Computed values

2H-SnS2 (P-3m1), two-dimensional structure, 1-layer-thick film by r2SCAN+rVV10 -> ionisation energy 7.1 eV; vs expt.: SnS2 (P-3m1): ionisation energy 6.44 eV (single crystal, 300 K, slight surface contamination, possible band bending, XPS)